compound, space group, case, theory, remark, result
bare hexagonal La2O3(0001), -, "F atom (bonded to 3 La of the surface; F-surface La 2.46 to 2.59 Å) of reacted XeF2 (split into Xe (on La) and 2 × F (on La)), coverage 0.83 per nm²", r2SCAN on r2SCAN+rVV10 geometries, "other products may be lower; a little less sure, as it converged slowly", "net Bader charge of the core-ionized fluorine atom, core-hole charge included -0.03 e; Bader electrons gained by the adsorbate upon core-hole creation (overestimates the charge transfer) 0.19"
"hydroxylated monoclinic HfO2(-111), with 2.3 terminal OH and 2.3 bridging OH per nm²", -, "F atom (bonded to Ti, and to Hf of the surface; one of 2 alike) of intact adsorbed TiF4, coverage 0.76 per nm²", r2SCAN on r2SCAN+rVV10 geometries, -, "ground-state q_Bader(F) -0.70 e; net Bader charge of the core-ionized fluorine atom, core-hole charge included 0.01 e; Bader electrons gained by the adsorbate upon core-hole creation (overestimates the charge transfer) 0.23"
"bare Si0.5Ge0.5(100), with buckled dimers (p(2×2))", -, "F atom (in F3S; bonded to S; F-S 1.75 Å; one of 2 alike) of reacted SF6 (split into F3S (on Ge), F (on Ge) and 2 × F (on Si)), coverage 0.82 per nm²", r2SCAN on r2SCAN+rVV10 geometries, one random arrangement of the alloy; other products may be lower, "ground-state q_Bader(F) -0.67 e; net Bader charge of the core-ionized fluorine atom, core-hole charge included 0.01 e; Bader electrons gained by the adsorbate upon core-hole creation (overestimates the charge transfer) 0.27; spread of the F 1s initial-state shifts across like atoms (highest minus lowest) 0.14 eV"
clean (001)-oriented C54 TiSi2 surface, -, "F atom (bonded to C) of intact adsorbed CF, at a coverage of 0.64/nm²", r2SCAN on r2SCAN+rVV10 geometries, "the thin slab distorts; the surface is metastable, as it has a lower form; at best metastable, as a reacted form is lower", "ground-state q_Bader(F) -0.66 e; net Bader charge of the core-ionized fluorine atom, core-hole charge included 0.00 e; Bader electrons gained by the adsorbate upon core-hole creation (overestimates the charge transfer) 0.66"
bare bixbyite Y2O3(111), -, "F atom (bonded to 3 Y of the surface) of reacted MoF6 (split into F5Mo (on O and Y) and F (on Y)), coverage 0.52 per nm²", r2SCAN on r2SCAN+rVV10 geometries, other products may be lower, "ground-state q_Bader(F) -0.85 e; net Bader charge of the core-ionized fluorine atom, core-hole charge included -0.04 e; Bader electrons gained by the adsorbate upon core-hole creation (overestimates the charge transfer) 0.15"
hydroxylated monoclinic ZrO2 (-111) facet with 4.5 μ-OH groups per nm², -, "F atom (bonded to S, and to Zr of the surface) of intact adsorbed SF6, at a coverage of 0.75/nm²", r2SCAN on r2SCAN+rVV10 geometries, "less sure, as electrons probably drifted into a level that the hole pulls down", "net Bader charge of the core-ionized fluorine atom, core-hole charge included 0.02 e; Bader electrons gained by the adsorbate upon core-hole creation (overestimates the charge transfer) 0.13"
"fluorinated wurtzite ZnO(10-10), with 11.9 F per nm²", -, "F atom (bonded to 3 Zn of the surface) of reacted HF (split into F (on Zn) and H (on O)), coverage 0.75 per nm²", r2SCAN on r2SCAN+rVV10 geometries, "the surface is metastable, as it has a lower form; other products may be lower", "ground-state q_Bader(F) -0.77 e; net Bader charge of the core-ionized fluorine atom, core-hole charge included -0.04 e; Bader electrons gained by the adsorbate upon core-hole creation (overestimates the charge transfer) 0.28"
non-crystalline InGaZnO4 carrying 6.9 OH per nm² of surface, -, "F atom (in F4W; bonded to W) of the adsorbed product of the step O-H* + O-WF5* → (O)2WF4* + HF (earlier: WF6 binds at O-H and loses F as HF), at a coverage of 0.86/nm²", r2SCAN on r2SCAN+rVV10 geometries, "one small patch, and a learned potential made the glass; the surface is metastable, as it has a lower form; the product may have lower forms", ground-state q_Bader(F) -0.61 e
tetragonal RuO2, P42/mnm, "interstitial F, another low-lying configuration, fluorine surrounded by 1 ruthenium and 6 oxygen atoms, 1.47 Å from the nearest oxygen position in the pristine host", r2SCAN meta-GGA, "run without spin, though r2SCAN would give the crystal moments", F Bader charge -0.60 e; F Bader volume 8.3 Å³
β-Si3N4(0001) with 6.0 F and 6.0 NH per nm², -, "surface F atom (bonded to Si, and to Al of the adsorbate; level with the adsorbate-free surface's top heavy atom) beside intact adsorbed AlCl3, coverage 0.67 per nm²", r2SCAN on r2SCAN+rVV10 geometries, -, "ground-state q_Bader(F) -0.91 e; net Bader charge of the core-ionized fluorine atom, core-hole charge included -0.11 e"
clean GaN(10-10) slab, -, "F atom (bonded to W; F-W 1.84 Å; one of 2 alike) of intact adsorbed WF6, at a coverage of 1.01/nm²", r2SCAN on r2SCAN+rVV10 geometries, "partly dissociated, with a bond stretched by over 18%; less sure, as electrons probably drifted into a level that the hole pulls down", "net Bader charge of the core-ionized fluorine atom, core-hole charge included 0.05 e; Bader electrons gained by the adsorbate upon core-hole creation (overestimates the charge transfer) 0.36"
single F atom inserted into amorphous Ru37Ta37N26, -, "in one cell, at the highest saddle of the easiest endless path, with nearby atoms Ta 2.07, Ta 2.13, Ru 2.14, Ru 2.24 Å away", r2SCAN meta-GGA, a learned potential made the glass, net Bader charge of the fluorine atom -0.81 e; approximate volume change per added F atom 14.8 Å³; maximum atomic displacement in the host (occurring for Ta) 0.53 Å
zircon (ZrSiO4), -, "F-on-O substitution neighboring a vacancy on the Si sublattice, charge -3, atom: F with 2 Zr at 2.04 to 2.23 Å and 2 O at 2.41 to 2.59 Å, part of the defect", r2SCAN meta-GGA, -, F Bader charge q (ground state) -0.74 e
α-quartz GeO2, P3121, "F-on-O substitution neighboring a Si-on-Ge substitution, charge +1, atom: F with 1 Si at 1.59 Å, part of the defect", r2SCAN meta-GGA, -, F Bader charge q (ground state) -0.85 e